DFT results

With RPBE//rev-vdW-DF2, we obtain for CH3NH(ads) → CH3N(ads) + H(ads) on IrAl(110) with mixed Al/Ir termination an activation barrier from the adsorbed reactant of 0.94 eV.
Calculations on the reaction Al(CH3CH(CH2)CH3)* → Al* + CH3CH(CH2)CH3* on Al-terminated Al3Ta(110) with r2SCAN+rVV10//rev-vdW-DF2 (remark: the same calculation in rev-vdW-DF2 missed its lab check) yield an activation barrier from the adsorbed reactant of 0.70 eV.
Calculations on the reaction Rh(MeCp)* → Rh(cyclo[C(CH2)CHCHCHCH])* + H* on Rh(211) with rev-vdW-DF2 (remark: this method missed its lab check) yield an activation barrier from the adsorbed reactant of 0.55 eV.
Calculations on the reaction Cu(iPr-amd)* → Cu* + iPr-amd* on Al-terminated θ-CuAl2(001) precovered with 3.8 CH3 per nm² (1.83 nm² cell, iPr-amd: N,N'-diisopropylacetamidinate) with rev-vdW-DF2 (remark: this method missed its lab check on clean surfaces' barriers; the surface itself rearranges; the layer rearranges into a lower form than its reference; the search may have missed a lower arrangement of the layer) yield an activation barrier from the adsorbed reactant of 0.78 eV, an energy of the transition state relative to the gas-phase reactant of -3.74 eV and an energy of the transition state less that on the clean surface, both relative to the gas of -0.04 eV.
With r2SCAN+rVV10//rev-vdW-DF2, we obtain for I loss from Ta(NH)I4* to give Ta(NH)I3* and I* on the N-terminated (10-11) facet of epsilon-TaN (remark: the same calculation in rev-vdW-DF2 missed its lab check; a reactant or product has no intact minimum) an activation barrier from the adsorbed reactant of 0.05 eV.
Calculations on breakdown of SiBr2CH3 already adsorbed on molybdenum (110) into CH3* and SiBr2* with optB88-vdW//rev-vdW-DF2 (remark: the same calculation in rev-vdW-DF2 missed its lab check; the path may rise further; only an estimate, as no saddle converged; further bonds break past the saddle) yield an activation barrier from the adsorbed reactant of 0.15 eV.
With r2SCAN+rVV10//rev-vdW-DF2, we obtain for the reaction SiH* → H* + Si* on Si-terminated MnP-type RhSi(011) (axes b < a < c) (remark: the same calculation in rev-vdW-DF2 missed its lab check) an activation barrier from the adsorbed reactant of 0.38 eV.
Calculations on CH3CCH* → CH3CC* + H* on the Si-terminated CoSi2(111) surface with optB88-vdW//rev-vdW-DF2 (remark: the same calculation in rev-vdW-DF2 missed its lab check; a much lower path may exist) yield an activation barrier from the adsorbed reactant of 1.74 eV and an energy of the transition state relative to the gas-phase reactant of -0.54 eV.
Calculations on the decomposition of surface-bound SiClOH to surface-bound OH and SiCl on silicon-terminated tetragonal WSi2(112) with optB88-vdW//rev-vdW-DF2 (remark: the same calculation in rev-vdW-DF2 missed its lab check) yield an activation barrier from the adsorbed reactant of 0.43 eV.
With optB88-vdW//rev-vdW-DF2, we obtain for the reaction CH3C(CH2)C(CH3)CH3* → dmbd* + H* on Ru/Si-terminated CsCl-type RuSi(110) (dmbd: 2,3-dimethylbutadiene) (remark: the same calculation in rev-vdW-DF2 missed its lab check) an activation barrier from the adsorbed reactant of 0.70 eV.
With RPBE//rev-vdW-DF2, we obtain for the reaction AlBrCl* → AlCl* + Br* on Al/Sc-terminated Al3Sc(111) an activation barrier from the adsorbed reactant of 0.11 eV.
With optB88-vdW//rev-vdW-DF2, we obtain for SiCl2N(C(CH3)(NCH3))(CH3)* → SiClN(C(CH3)(NCH3))(CH3)* + Cl* on the Si-terminated NiSi2(111) surface (remark: the same calculation in rev-vdW-DF2 missed its lab check) an activation barrier from the adsorbed reactant of 0.36 eV.